First-principles data

Calculations on gaseous RhI(CO)3⁻ (doublet, anion of: tricarbonyliodorhodium) with ωB97X-D3(BJ) yield a Rh-I distance of 2.729 Å, a shortest Rh-C distance (center to ligand) of 1.876 Å, a longest Rh-C distance (center to ligand) of 1.922 Å, a smallest C-Rh-C angle of 96 degrees, a largest C-Rh-C angle of 143 degrees and a smallest C-Rh-I angle of 94 degrees.
With ωB97X-D3(BJ), we obtain for gaseous RhI⁻ (doublet, anion of: rhodium monoiodide) a Rh-I distance of 2.530 Å.
Calculations on gaseous RhI3 with PBE0-D3(BJ) yield a Rh-I distance (centre to ligand) of 2.460 Å, an intrinsic atomic orbital charge on the central Rh of 0.32 e and a Bader charge on the central Rh of 0.25 e.